According to MACE-MPA-0 (machine-learned potential), intermetallic IrCo4Ag [P3m1] has a B0 of 195 GPa.
According to DFT-r2SCAN, CaYIr2Ga [Imm2] has a B0 of 116 GPa.